Calculated properties

Within ωB97M-V//ωB97X-D3(BJ), gaseous MoClBr4 (name: tetrabromochloromolybdenum) (remark: a ground state's spin is unsure) is found to have an E(cation//cation) − E(cation//neutral) of -0.12 eV.